DFT results

CdxZn1−xSnAs2 (x = 0.65) (I-42d), random-alloy phase by r²SCAN+rVV10 → enthalpy of mixing 5.6 meV per atom, regular-solution interaction parameter 0.098 eV per shared site, mass density 5.63 g/cm3, excess volume relative to Vegard's law 0.0 %
Sb2S0.312Se2.688 (Pnma), random-alloy phase by r²SCAN+rVV10 → enthalpy of mixing 2.0 meV per atom, regular-solution interaction parameter 0.036 eV per shared site, mass density 5.61 g/cm3, excess volume relative to Vegard's law 0.3 %
PdTe1−xBix (x = 0.25) (P6_3/mmc), random-alloy phase by r²SCAN → enthalpy of mixing -12.9 meV per atom, regular-solution interaction parameter -0.137 eV per shared site, mass density 9.62 g/cm3, excess volume relative to Vegard's law 0.0 %
(GaxAl1−x)2Se3 (x = 0.875) (Cc), random-alloy phase by r²SCAN → enthalpy of mixing 0.6 meV per atom, regular-solution interaction parameter 0.015 eV per shared site, mass density 4.82 g/cm3, excess volume relative to Vegard's law -0.2 %